First-principles data

Crystal & Symmetry & Theory & Electronic DOS at the Fermi energy [per eV per atom] \\
\hline
Y6Cu2N & P21/c & r2SCAN & 0.88 \\
ZnAu3Th2 & #44 & r2SCAN & 0.57 \\